First-principles data

r2SCAN+rVV10 predicts that CdAlSbTe (space group No. 31) has a bulk elastic modulus of 49 GPa.
r2SCAN+rVV10 predicts that Cd2GeTe4 (space group I-4) has a bulk elastic modulus of 32 GPa.
r2SCAN+rVV10 predicts that Na3ZnSb3 (space group No. 12) has a bulk elastic modulus of 30 GPa.
DFT (r2SCAN) gives PdCu3Ga8 (space group No. 221) a bulk elastic modulus of 96 GPa.